{"compound": "Hf6ZrTi2", "space_group": "P6/mmm", "system": "(10-10) surface, 8.4 Å film", "method": "HSE06", "density of electronic states g(E) within roughly 0.2 eV on either side of the Fermi level [states/eV per atom]": 0.577}
{"compound": "fluorite-type PtSn2", "space_group": "Fm-3m", "system": "(110) surface, 9.1 Å film", "method": "LDA", "density of electronic states g(E) within roughly 0.2 eV on either side of the Fermi level [states/eV per atom]": 0.321}
{"compound": "HfRhCuZn (110)", "space_group": "F-43m", "system": "4.4 Å slab", "method": "SOGGA", "density of electronic states g(E) within roughly 0.2 eV on either side of the Fermi level [states/eV per atom]": 0.858}
{"compound": "CaPdBi (110)", "space_group": "F-43m", "system": "11.8 Å slab", "method": "optB88-vdW", "density of electronic states g(E) within roughly 0.2 eV on either side of the Fermi level [states/eV per atom]": 0.692}
{"compound": "FeRh₅Ga₄", "space_group": "P4/mmm", "method": "PBEsol", "density of electronic states g(E) within roughly 0.2 eV on either side of the Fermi level [states/eV per atom]": 0.471, "spin polarization ratio near the Fermi energy [%]": -47.07, "Voigt–Reuss–Hill shear modulus [GPa]": 78.13, "Hill-averaged Young's modulus [GPa]": 209.0, "elastic stiffness coefficient c11 [GPa]": 289.2, "elastic stiffness coefficient c12 [GPa]": 174.1}
{"compound": "ScTaGa", "space_group": "P4/nmm", "method": "rev-vdW-DF2", "density of electronic states g(E) within roughly 0.2 eV on either side of the Fermi level [states/eV per atom]": 0.556}
{"compound": "PtNi₂Si₃ (11-20)", "space_group": "R3m", "system": "7.4 Å slab", "method": "r2SCAN", "density of electronic states g(E) within roughly 0.2 eV on either side of the Fermi level [states/eV per atom]": 0.379}
{"compound": "Ir₄Ni", "space_group": "R-3m", "method": "vdW-DF", "density of electronic states g(E) within roughly 0.2 eV on either side of the Fermi level [states/eV per atom]": 1.221}